Calculated properties

compound	space group	system	theory	remark	result
amorphous In-Zn oxide (In:Zn = 2:1)	-	O atom (bonded to 4 In; 3.29 Å from the defect) at an O vacancy holding two H (charge +2; as one H on metal and a hydroxyl; the missing O was bonded to 2 In and 2 Zn; nearest metals Zn at 2.2 Å, In at 2.2 Å, Zn at 2.3 Å, In at 2.6 Å and In at 2.9 Å)	LAK on r2SCAN geometries	such values missed their lab check; a learned potential made the glass; includes a lasting rearrangement of the glass	C_Q(¹⁷O) -1.63 MHz
reaction Hf(CH3O)(MeCp)2(CH3)(g) + SiHCl3(g) → HfSi(s) + 2 cyclo[C(CH2)CHCHCHCH](g) + CO(g) + H2(g) + CH4(g) + 3 HCl(g)	-	-	rev-vdW-DF2	this method missed its lab check, putting depositions too far uphill	reaction energy from total electronic energies 7.74 eV; reaction free energy at 200 °C with each gas at 1 bar 3.13 eV; reaction free energy at 300 °C with each gas at 1 bar 2.31 eV; reaction free energy at 400 °C with each gas at 1 bar 1.48 eV
(100) face of ZnCl2 in the δ phase	-	reaction Zn* + 2 Cl* + 2 HI(g) → Zn vacancy + ZnI2(g) + 2 HCl(g) at a top Zn atom (originally bonded to 4 Cl), in-plane supercell area: 1.82 nm2	RPBE//r2SCAN+rVV10	r2SCAN+rVV10 missed its lab check on which materials etch	overall ΔE per removed atom 0.65 eV
H-decorated O vacancy near the interface of amorphous HfO2 on amorphous Al2O3	-	0.1 angstroms inside the Al2O3 (amorphous) from interface 1	HSE	one site in one model; the defect moves or rebonds away from this site; a lower structure may be missing; the passivant doesn't stay bonded at the defect; not checked against measurements	hydrogen binding energy with respect to interstitial H 5.8 Å into amorphous HfO2 (positive = bound), Fermi level at the valence-band maximum of amorphous HfO2 -0.40 eV
gaseous ZnEt2(OH2)	-	name: aquadiethylzinc	binary-encounter-Bethe (BEB) theory on G0W0 levels//ωB97X-D3(BJ)	not checked against measurements	electron-impact ionization rate constant (Maxwellian EEDF, T_e = 2 eV) 5.6e-16 m³/s; electron-impact ionization rate constant (Maxwellian EEDF, T_e = 3 eV) 4.1e-15 m³/s; electron-impact ionization rate constant (Maxwellian EEDF, T_e = 5 eV) 2.5e-14 m³/s; electron-impact ionization rate constant (Maxwellian EEDF, T_e = 10 eV) 1.2e-13 m³/s
second transition state in the aqueous cleavage of the Si-Si bond of SiH2-SiH2 in the ring SiH2(SiH2)5 (a cluster model of amorphous silicon) by HF	-	3 further explicit waters, etchant at 1 mol/L, associative path; at this point: Si-Si breaks and H transfer	B3LYP-D4/C-PCM	-	d(Si–Si) for the bond to the leaving group 3.463 Å; imaginary frequency magnitude 689 cm^-1
In-Ga-Zn oxide (amorphous, 3:2:1 metal atomic ratio)	-	O atom (neighbours In at 2.16 Å (which has 6 O), In at 2.16 Å (5 O), In at 2.18 Å (5 O), In at 2.24 Å (6 O)), sample 7, generated by quenching, no defect introduced, smeared by 1 eV, energy axis anchored to the peak position measured for ZnO	r2SCAN with a full core hole	not checked against measurements; a learned potential made the glass	oxygen K-edge photoabsorption cross section at peak 1 of 2 1.14 Mb; σ_peak (O K-edge, 2nd of 2 peaks) 1.07 Mb
cubic OsAl	Pm-3m	vacancy-assisted Sc migration, starting from Sc_Os + V_Os, lowest-energy pair with Sc moved to the Al site	optB86b-vdW on r2SCAN geometries	not checked against measurements; an upper bound; activation energies built on it missed their lab check	3D migration barrier 2.78 eV; energy of the highest solute–vacancy exchange transition state above the lowest-energy solute–vacancy pair 1.64 eV
In-Ga-Zn oxide (amorphous, 3:1:1 metal atomic ratio)	-	Ga atom (bonded to 5 O; to 4 O without the defect; 2.74 Å from the defect) at interstitial H (charge -1; as a hydroxyl; nearest metals Ga at 2.5 Å, In at 2.7 Å, Ga at 2.7 Å, In at 2.9 Å and Ga at 3.1 Å)	HSE06 on r2SCAN geometries	such values missed their lab check; a learned potential made the glass; it may ionize in a larger cell; metals trap two of the electrons, and in HSE06 such forms are almost never as stable as charge +1; includes a lasting rearrangement of the glass	⁷¹Ga quadrupole coupling C_Q (eQV_zz/h) 19.9 MHz
gaseous AlCl(AsH3)	-	name: (arsine)chloroaluminium	G0W0@ωB97X-D3(BJ)//ωB97X-D3(BJ)	not checked against measurements	electron binding energy of occupied level 8, numbered downward from the highest with degenerate levels taken together 24.2 eV
monoclinic ZrO2	P2_1/c	Fe_Zr defect, defect conc. 1E20/cm3, q = -1, 5 unpaired e⁻, excl. free-carrier scattering	HSE06 (partly with r2SCAN force constants) + T-matrix and Boltzmann transport	the same calculation in r2SCAN missed its lab check on dopants that give free carriers; the defect's scattering is probably a little low; leaves out scattering by the defect's spin or reorientation; the host's anharmonic force constants fit less well than usual	mean phonon scattering rate at 1.5 THz due solely to defect-induced IFC changes 4.4 ns⁻¹; mean phonon scattering rate at 2 THz due solely to defect-induced IFC changes 32 ns⁻¹; mean phonon scattering rate at 3 THz due solely to defect-induced IFC changes 76 ns⁻¹; mean phonon scattering rate at 4 THz due solely to defect-induced IFC changes 85 ns⁻¹; mean phonon scattering rate at 6 THz due solely to defect-induced IFC changes 74 ns⁻¹; mean phonon scattering rate at 8 THz due solely to defect-induced IFC changes 93 ns⁻¹
glassy HfSiO4	-	reaction Hf-O + H2S → Hf-SH + H-O of one molecule with one Hf-O bond, one bond chosen for a low-lying TS, d(Hf–O) = 2.09 Å, ∠Hf–O–Hf = 97° and 151° from this bond, 6 O on the attacked Hf, 3 Hf on the leaving O	r2SCAN on r2SCAN+rVV10 geometries	not checked against measurements; a learned potential made the glass; the search is unsure in glasses with a metal	pre-reaction complex (PRC) formation energy from the free gas molecule and the empty glass host -0.66 eV
decomposition of chemisorbed or physisorbed SiFI2 to surface-bound SiI2 and F on Si/Ti-terminated Ti5Si3(0001)	-	-	r2SCAN+rVV10//rev-vdW-DF2	not checked against measurements; run without spin, with rev-vdW-DF2's change with spin added; the program warned about an electronic state	reaction energy for separately adsorbed reactants and products -1.24 eV
gas-phase reaction SiI2(CH3)2 + HI → SiI3CH3 + CH4	-	-	r2SCAN-D4//ωB97X-D3(BJ)	the same calculation in ωB97M-V missed its lab check on activation energies	activation enthalpy ΔH‡ at 298 K for the singlet pathway from isolated reactants 173.1 kJ/mol
reaction Si2H6* → SiH3SiH2* + H* on Ni-terminated δ-Ni2Si(100) (axes b < a < c) precovered with 2.9 CH2CHCH2 per nm²	-	periodic surface cell of 1.05 square nanometres	optB88-vdW//rev-vdW-DF2	the same calculation in rev-vdW-DF2 missed its lab check on clean surfaces' barriers; the layer rearranges into a higher form than its reference, and a lower one may exist	TS energy vs. gas-phase reactant -1.50 eV; change in apparent activation energy relative to the clean surface, both measured from the gas phase 1.17 eV
cubic AuAl2	Fm-3m	Ta_Au defect, element-rich limits at μ_i = μ_i(pure element) or where a vacancy formation energy reaches zero, other compounds neglected	optB86b-vdW on r2SCAN geometries	not checked against measurements	heat of solution of bulk tantalum at the Au-rich limit 4.03 eV; heat of solution of bulk tantalum at the Al-rich limit 2.71 eV